First-principles data

## Hf2NbS3Te3 [P3m1], -3% biaxial strain in the (0001) plane, other dimensions held
LDA results
density of states within about 0.2 eV of the Fermi level: 0.517 states/eV per atom

## tetragonal YMnPdP2 [No. 119], on the lattice of YMnNiP2
r2SCAN results
density of states within about 0.2 eV of the Fermi level: 0.466 states/eV per atom

## PdNi2Si6 [I4/mmm]
WC results
density of states within about 0.2 eV of the Fermi level: 0.322 states/eV per atom

## tetragonal MgIr2Ga2 [No. 127], at 6 GPa
PBEsol results
density of states within about 0.2 eV of the Fermi level: 0.241 states/eV per atom

## trigonal Fe7Co2 [No. 164], +1.5% biaxial strain in the (0001) plane, other dimensions held
r2SCAN results
density of states within about 0.2 eV of the Fermi level: 0.375 states/eV per atom
spin polarisation near the Fermi level: -34.12 %
largest spin moment on one atom: 2.854 μB

## cubic LiMgNiPb [No. 216]
LDA+SOC results
density of states within about 0.2 eV of the Fermi level: 0.334 states/eV per atom

## cubic V6CrGe [No. 200], +1.2% uniaxial strain along [001]
r2SCAN results
density of states within about 0.2 eV of the Fermi level: 0.796 states/eV per atom
energy relative to the unstrained cell: 1.599 meV/atom
uniaxial stress, positive in tension: 3.268 GPa

## rock-salt ZnSe, at 4 GPa
HSE06 results
density of states within about 0.2 eV of the Fermi level: 0.141 states/eV per atom

## orthorhombic Co3Ni7 [No. 38], +2% uniaxial strain along [100], other dimensions held
PBEsol results
density of states within about 0.2 eV of the Fermi level: 1.304 states/eV per atom
spin polarisation near the Fermi level: -76.11 %
largest spin moment on one atom: 1.713 μB
energy relative to the unstrained cell: 3.802 meV/atom
uniaxial stress, positive in tension: 6.122 GPa

## rhombohedral Hg4SnS3Te2 [No. 160]
optB88-vdW results
density of states within about 0.2 eV of the Fermi level: 0.307 states/eV per atom

## Mn3ZnGe2 [P6/mmm]
WC results
density of states within about 0.2 eV of the Fermi level: 0.985 states/eV per atom
spin polarisation near the Fermi level: 6.18 %
largest spin moment on one atom: 1.542 μB

## orthorhombic VCo2 [No. 71]
PBEsol+SOC results
density of states within about 0.2 eV of the Fermi level: 1.431 states/eV per atom
largest spin moment on one atom: 0.769 μB
largest orbital moment on one atom, in size: 0.038 μB

## monoclinic NiAl2 [No. 12], +0.75% biaxial strain in the (100) plane
LDA results
density of states within about 0.2 eV of the Fermi level: 0.400 states/eV per atom
energy relative to the unstrained cell: 1.042 meV/atom
mean in-plane stress, positive in tension: 1.736 GPa

## cubic Li2CdSn [No. 216], on the lattice of Li2MgSn
r2SCAN results
density of states within about 0.2 eV of the Fermi level: 0.049 states/eV per atom

## rhombohedral Fe4CoSn2 [No. 166]
PBEsol+SOC results
density of states within about 0.2 eV of the Fermi level: 0.635 states/eV per atom
largest spin moment on one atom: 2.578 μB
largest orbital moment on one atom, in size: 0.066 μB

## triclinic PdNiSn6 [No. 2]
SOGGA results
density of states within about 0.2 eV of the Fermi level: 0.469 states/eV per atom